* InGaZnO4 (amorphous, quench rate = 270 K/ps), Zn atom (bonded to 4 O at 1.87 to 2.03 Å), defect-free, melt-quenched sample 1: HSE06 on r2SCAN geometries (remark: such values missed their lab check; a learned potential made the glass) ⁶⁷Zn NMR quadrupolar coupling parameter C_Q 22.4 MHz